| crystal | case | functional | remark | sublimation energy at 0 K without ZPE [kJ mol⁻¹] | ΔH_subl at 298 K (est., static energy less 2RT) [kJ mol⁻¹] | negative of the intermolecular lattice energy [kJ mol⁻¹] | energy change upon gas-phase geometry optimization of a molecule extracted from the crystal [kJ mol⁻¹] |
|---|---|---|---|---|---|---|---|
| solid Al(C8H13O3)3 (C8H13O3 has SMILES CC([O-])=CC(=O)OC(C)(C)C) | molecular crystal, space group P21/c, 4 formula units per primitive cell | rev-vdW-DF2 | this method missed its lab check on differences between like compounds; the volume may be wrong, to judge by measurements; this functional's sublimation energies depend on the pseudopotentials | 160.2 | 155.3 | 173.3 | -13.0 |